Calculated properties

According to PBEsol, La3NiCu3 (C2/m) (remark: without LO-TO splitting) has an ω_max(Γ) of 209 cm⁻¹.
According to SevenNet-l3i5+D3(BJ) (machine-learned potential), TaRhCuGa (F-43m) (remark: without LO-TO splitting) has an ω_max(Γ) of 208 cm⁻¹.
At the PBEsol level, LaY4Au5 (P4/mmm) (remark: without LO-TO splitting) shows an ω_max(Γ) of 176 cm⁻¹.
At the PBEsol level, InVSe2 (P-6m2) (remark: without LO-TO splitting) shows an ω_max(Γ) of 384 cm⁻¹.
At the PET-MAD-S 1.6 (machine-learned potential) level, K2AlF6 (P-3m1) (remark: without LO-TO splitting) shows an ω_max(Γ) of 577 cm⁻¹.
According to PBEsol, MgY3Ir2RhZn2 (Amm2) (remark: without LO-TO splitting) has an ω_max(Γ) of 282 cm⁻¹.
According to PBEsol, SrCoNiP2 (I-4m2) (remark: without LO-TO splitting) has an ω_max(Γ) of 360 cm⁻¹.
At the PBEsol level, MgIr2O6 (P4_2/mnm) (remark: without LO-TO splitting) shows an ω_max(Γ) of 746 cm⁻¹.
At the PET-OMat-S (machine-learned potential) level, V4InGaC2 (P-6m2) (remark: without LO-TO splitting) shows an ω_max(Γ) of 679 cm⁻¹.
According to PBEsol, Ca2MoN3 (P-1) (remark: without LO-TO splitting) has an ω_max(Γ) of 892 cm⁻¹.
At the PBEsol level, VNi2Al3 (P4/mmm) (remark: without LO-TO splitting) shows an ω_max(Γ) of 359 cm⁻¹.
According to PBEsol, Sc6MnGa5 (Immm) (remark: without LO-TO splitting) has an ω_max(Γ) of 290 cm⁻¹.
According to PET-OMat-S (machine-learned potential), Mg3Ga2Al (Ibam) (remark: without LO-TO splitting) has an ω_max(Γ) of 315 cm⁻¹.
At the PBEsol level, Pt5Sn (Cmmm) (remark: without LO-TO splitting) shows an ω_max(Γ) of 183 cm⁻¹.
According to rVV10, AlPSe3 (R3) (remark: without LO-TO splitting) has an ω_max(Γ) of 378 cm⁻¹.
According to PBEsol, Mg6IrPd2 (P-3m1) (remark: without LO-TO splitting) has an ω_max(Γ) of 322 cm⁻¹.
According to PBEsol, BeZn3S4 (I-42m) (remark: without LO-TO splitting) has an ω_max(Γ) of 531 cm⁻¹.
At the SG4 level, ThCuAsO (P4/nmm) (remark: without LO-TO splitting) shows an ω_max(Γ) of 439 cm⁻¹.
At the PBEsol level, Sc4Rh2CuZn (R-3m) (remark: without LO-TO splitting) shows an ω_max(Γ) of 253 cm⁻¹.
According to EAM (force field), WMo10 (C2/m) (remark: without LO-TO splitting) has an ω_max(Γ) of 280 cm⁻¹.
According to MACE-MPA-0 (machine-learned potential), Mn4AlC2As (P-6m2) (remark: without LO-TO splitting) has an ω_max(Γ) of 410 cm⁻¹.
At the PBEsol level, Sr3InAlSi2 (Imm2) (remark: without LO-TO splitting) shows an ω_max(Γ) of 363 cm⁻¹.
At the MACE-MPA-0 (machine-learned potential) level, Sr2CuO2ClBr (I4mm) (remark: without LO-TO splitting) shows an ω_max(Γ) of 479 cm⁻¹.
At the PBEsol level, Nb7Mo (I4/mmm) (remark: without LO-TO splitting) shows an ω_max(Γ) of 233 cm⁻¹.